DFT results

DFT-PBEsol gives RhCo5Pt2 (I4/mmm, #139) a N(E) within ~0.4 eV of E_F of 1.254 states/eV per atom, a DOS spin polarization near E_F of -41.03 % and a largest atomic spin magnetic moment of 1.871 μB.
SOGGA gives Ta2Nb2MoSe10 (R3m, #160) a N(E) within ~0.4 eV of E_F of 0.575 states/eV per atom.
HISS gives Hf4ZrTiN6 (P-1, #2) a N(E) within ~0.4 eV of E_F of 0.277 states/eV per atom.
DFT-PBEsol gives a neutral V_Ti center (next to 3 C and 2 N) in Ti8C3N4 (C2/m, #12) (periodic cell with 30 atoms) a N(E) within ~0.4 eV of E_F of 0.326 states/eV per atom.
TM predicts that a neutral V_Fe center (13-fold site) in Fe6BGe2 (P-62m, #189) (periodic cell with 27 atoms) has a N(E) within ~0.4 eV of E_F of 0.601 states/eV per atom, a DOS spin polarization near E_F of -43.60 %, a total magnetic moment per cell of 35.73 μB and a largest atomic spin magnetic moment of 2.324 μB.
BEEF-vdW predicts that In4Au8Bi3Sb (Fmm2) has a N(E) within ~0.4 eV of E_F of 0.426 states/eV per atom and a ΔH_mix relative to InAu2Bi (Pmma) and InAu2Sb (Pmma) of -1.549 meV per atom.
HISS gives Ba4LaSn3O12 (Im-3m, #229) a N(E) within ~0.4 eV of E_F of 0.617 states/eV per atom.
DFT-r2SCAN gives Co4Pt5Ni4 (I4/m, #87) a N(E) within ~0.4 eV of E_F of 0.850 states/eV per atom, a DOS spin polarization near E_F of -62.67 % and a largest atomic spin magnetic moment of 2.081 μB.
r²SCAN+SOC gives TiW3 (Fm-3m) a N(E) within ~0.4 eV of E_F of 0.807 states/eV per atom.
DFT-r2SCAN gives Ca substituting for Hf (14-fold site) in Hf3AlN (Cmcm) (5.56% Ca) a N(E) within ~0.4 eV of E_F of 0.468 states/eV per atom.
rVV10 predicts that Li substituting for In (site 1 of 2) in In3Te4 (R-3m) (1 in 12) has a N(E) within ~0.4 eV of E_F of 0.356 states/eV per atom.
DFT-r2SCAN predicts that a Co_Ni center (site 1 of 4) in NiFe (R3m, #160) (with 6.25% cobalt) has a N(E) within ~0.4 eV of E_F of 0.847 states/eV per atom, a DOS spin polarization near E_F of -67.01 %, a total magnetic moment per cell of 57.4 μB and a largest atomic spin magnetic moment of 2.923 μB.
rVV10 gives a neutral Y vacancy in Y2Co3AlGe4 (P-4m2) (30-atom cell) a N(E) within ~0.4 eV of E_F of 0.728 states/eV per atom, a total magnetic moment per cell of 0.046 μB and a largest atomic spin magnetic moment of 0.032 μB.
DFT-HSE06 predicts that an I_Te center (site 2 of 2) in Sc4GeTe3 (Cmmm, #65) (1 of 12 replaced) has a N(E) within ~0.4 eV of E_F of 0.400 states/eV per atom.
MGGAC gives an As_Si center in Pd2Si (Fm-3m, #225) (1 of 8 replaced) a N(E) within ~0.4 eV of E_F of 0.484 states/eV per atom.
DFT-PBEsol gives a neutral Fe vacancy (next to 6 Co and 6 Ni) in Fe2Co2PtNi3 (Pmm2) (32-atom cell) a N(E) within ~0.4 eV of E_F of 0.967 states/eV per atom, a DOS spin polarization near E_F of -47.73 %, a total magnetic moment per cell of 42.15 μB and a largest atomic spin magnetic moment of 2.901 μB.
DFT-PBEsol gives Ca2Ag2Zn (C2/m, #12) a N(E) within ~0.4 eV of E_F of 0.535 states/eV per atom.
HSEsol predicts that SrZnSi (P63/mmc) (remark: doubtful: the average over energy may be far from the value at the Fermi level itself, and can even change the other way) has a N(E) within ~0.4 eV of E_F of 0.164 states/eV per atom.
DFT-PBEsol predicts that Ni16CrIn15 (Fm-3m) has a N(E) within ~0.4 eV of E_F of 0.529 states/eV per atom, a DOS spin polarization near E_F of 0.87 % and a largest atomic spin magnetic moment of 3.106 μB.
HISS predicts that UAu2Al (Pnma, #62) (remark: not the ground state) has a N(E) within ~0.4 eV of E_F of 0.340 states/eV per atom, a DOS spin polarization near E_F of 19.04 % and a largest atomic spin magnetic moment of 1.999 μB.
DFT (LDA) gives NiAl2O4 (I41/amd, #141) a N(E) within ~0.4 eV of E_F of 0.447 states/eV per atom, a DOS spin polarization near E_F of -99.25 % and a largest atomic spin magnetic moment of 1.538 μB.
N12 gives CsCl-type TiCo a N(E) within ~0.4 eV of E_F of 1.241 states/eV per atom, a DOS spin polarization near E_F of 10.17 % and a largest atomic spin magnetic moment of 0.834 μB.
HSE12s predicts that Ag4GeSb3Te8 (R-3m, #166) has a N(E) within ~0.4 eV of E_F of 0.234 states/eV per atom.
rVV10 predicts that Sc2GeSe4 (R3m, #160) has a N(E) within ~0.4 eV of E_F of 0.189 states/eV per atom.